CdClI3Mg, two-dimensional structure
functional: LDA
remark: doubtful: it includes the strain energy of another functional's geometry
ΔE_mix vs. isostructural 2D MgCdCl4 and 2D MgCdI4: 12.05 meV atom⁻¹